PBEsol run on In2Ga3P5 (space group R3m) finished: directional harmonic mean hole mass ⟨1/mh*⟩⁻¹ = 0.206 mₑ
PBEsol run on bcc Ta finished: D(E) averaged from about 0.2 eV below to about 0.2 eV above EF = 1.299 states/eV per atom, Fermi-surface average of vF = 6.167 10⁵ m/s, Voigt–Reuss–Hill shear modulus = 74.62 GPa, Hill-averaged Young's modulus = 199.9 GPa, elastic stiffness constant C11 = 287.7 GPa, elastic stiffness constant C12 = 167.7 GPa; vs experiment: shear modulus = 68.65 GPa, Young's modulus = 186 GPa (bulk), C11 = 267 GPa (bcc, single crystal, 298 K), C12 = 158 GPa (bcc, single crystal)
revPBE run on LaBi (space group Fm-3m, #225) finished: D(E) averaged from about 0.2 eV below to about 0.2 eV above EF = 0.144 states/eV per atom
PBE run on InAl2N3 (space group Cm, #8) finished: electron effective mass m* = 0.22 mₑ